Q: What does r2SCAN meta-GGA give for ScTiS (space group P4/nmm)?
A: The formation energy is -1.4 eV per atom.

Task: estimate the r2SCAN meta-GGA result for Mg$_3$RhAg$_2$In$_3$ (space group P$\bar{6}$2m).
Answer: width of hyperbolic range 0.00 eV and mean interband ε2 from 800 to 2500 nm 42

Q: What does r2SCAN meta-GGA give for Pb$_2$Gd$_2$O$_7$ pyrochlore?
A: The electrons per atom (filled shells, Pb 6s) is 0.9, the band centre from the valence band top (filled shells, Pb 6s) is -6.98 eV, the electrons per atom (filled shells, Pb 6p) is 0.9, the band centre from the valence band top (filled shells, Pb 6p) is -3.45 eV, the electrons per atom (filled shells, Gd 5d) is 1.1 and the band centre from the valence band top (filled shells, Gd 5d) is -2.44 eV.

Task: estimate the r2SCAN+rVV10 result for C$_{12}$H$_{12}$BF$_2$N$_3$O (space group P$\bar{1}$).
Answer: electrons per atom (filled shells, O 2p) 4.6, band centre from the valence band top (filled shells, O 2p) -4.68 eV, electrons per atom (filled shells, N 2p) 3.6, band centre from the valence band top (filled shells, N 2p) -3.95 eV, electrons per atom (filled shells, F 2p) 5.5 and band centre from the valence band top (filled shells, F 2p) -4.34 eV

Task: estimate the r2SCAN+rVV10 result for CsNaInI$_3$ (space group P2$_1$/m).
Answer: energy above hull 68 meV/atom, cohesive energy 2.68 eV/atom, density 4.20 g/cm³ and formation energy with spin-orbit coupling -1.184 eV/atom

Q: What does r2SCAN meta-GGA give for AuTeO$_4$ (space group C2/m)?
A: The elastic constant (C44) is 87.7 GPa, the elastic constant (C55) is 56.5 GPa, the elastic constant (C66) is 32.1 GPa, the elastic constant (C15) is -0.5 GPa, the elastic constant (C25) is 27.0 GPa and the elastic constant (C35) is 35.8 GPa.

Task: estimate the r2SCAN meta-GGA result for Sc$_2$NiPt$_3$ (space group Cmmm).
Answer: interband ε2 (0.5 eV) 23, interband ε2 (0.75 eV) 24, interband ε2 (1 eV) 31, interband ε2 (1.25 eV) 27, interband ε2 (1.5 eV) 28 and interband ε2 (2 eV) 26

Task: estimate the HSE06 hybrid DFT result for K2ScPuTe4 (space group P2/m).
Answer: calculated band gap 1.7 eV

Q: What does r2SCAN meta-GGA give for Ba$_3$Pt$_4$Zn$_7$ (space group C2/m)?
A: The absorption of a small sphere in water (400 to 700 nm) is 24 μm²/μm³ and the absorption of a small sphere in water (700 to 1350 nm) is 6.4 μm²/μm³.

Q: What does r2SCAN+rVV10 give for Tl3CuTe2Se6 (space group C2/m)?
A: The field gradient Vzz (Cu) is -0.30 ×10²¹ V/m², the field gradient's asymmetry (Cu) is 0.01, the quadrupole coupling size (Cu) is 1.61 MHz, the highest NQR line (Cu) is 0.807 MHz, the field gradient Vzz (Te) is -5.48 ×10²¹ V/m² and the field gradient's asymmetry (Te) is 0.10.

Q: What does r2SCAN meta-GGA give for Cu$_3$AgZn$_2$ (space group C2/m)?
A: The mean Bader basin volume (Cu) is 12.3 Å³, the mean Bader basin volume (Ag) is 17.0 Å³ and the mean Bader basin volume (Zn) is 12.5 Å³.

Q: What does r2SCAN+rVV10 give for C$_{15}$H$_{10}$N$_2$O (space group P$\bar{1}$)?
A: The mean Bader charge (C) is 0.19 e, the mean Bader charge (H) is 0.08 e, the mean Bader charge (O) is -1.13 e and the mean Bader charge (N) is -1.26 e.

Task: estimate the r2SCAN meta-GGA result for CaY$_2$SnN (space group P4/mmm).
Answer: interband ε2 (3 eV) 14 and interband ε2 (5 eV) 7.9

Task: estimate the r2SCAN meta-GGA result for Y2Sc3S6 (space group C2/m).
Answer: shear modulus 54.4 GPa, Young's modulus 134 GPa, Poisson ratio 0.23, density 3.69 g/cm³, hydrostatic bulk modulus 83.1 GPa and universal anisotropy index 0.74

Q: What does r2SCAN meta-GGA give for NaYbSiO$_4$ (space group Pnma)?
A: The volume is 13 Å³ per atom.

Task: estimate the r2SCAN with spin–orbit coupling result for MgGe2O5 (space group P-1).
Answer: valence spin splitting 0.00 meV, valence spin splitting coefficient α 0.00 eV Å, conduction spin splitting 0.00 meV and conduction spin splitting coefficient α 0.00 eV Å

Q: What does r2SCAN meta-GGA give for CrIr$_4$CuGa$_2$ (space group P4/mmm)?
A: The bulk modulus is 255 GPa.

Q: What does r2SCAN meta-GGA give for CeGd3S4 (space group C2/m)?
A: The formation energy is -2.3 eV per atom.

Q: What does HSE06 hybrid DFT give for trigonal CsKNpCl₆ (space group P3̄1c)?
A: The calculated least direct gap is 3.59 eV.

Q: What does HSE06 hybrid DFT give for TlHoCoCl$_6$ (space group P312) (remark: 4f levels left out)?
A: The calculated band gap is 3.8 eV.

Task: estimate the r2SCAN meta-GGA result for ordered Ag$_3$In$_{0.25}$Al$_{0.75}$ (space group P4/mmm).
Answer: absorption of a small sphere in water (400 to 700 nm) 23 μm²/μm³ and absorption of a small sphere in water (700 to 1350 nm) 2.4 μm²/μm³

Q: What does r2SCAN meta-GGA give for Au$_7$Ga (space group Fm$\bar{3}$m)?
A: The colour CIELAB (L*) is 84, the colour CIELAB (a*) is 3, the colour CIELAB (b*) is 11 and the colour CIELAB (C*) is 12.

Task: estimate the r2SCAN meta-GGA result for Cs$_2$LaU$_3$O$_{12}$ (space group R$\bar{3}$m).
Answer: volume 20 Å³ per atom

Q: What does r2SCAN meta-GGA give for Zr7Rh2Pt2 (space group Imm2)?
A: The states at Fermi level with spin-orbit coupling is 0.89 per eV per atom and the cohesive energy with spin-orbit coupling is 6.14 eV/atom.